* CuZn(SO4)2 [P21/c, monoclinic]: r2SCAN average electron effective mass 10.00 mₑ
* CsPaB2O6 [Pmn21, orthorhombic]: r2SCAN average electron effective mass 37.00 mₑ